## Ag2AuPd5 in P2/m
HSE06 hybrid DFT results
remark: without LO-TO splitting
ω_max(Γ): 201 1/cm

## In2NP in P3m1, under biaxial strain of -1.5% in the (0001) plane
HSEsol results
calculated E_gap: 0.00 eV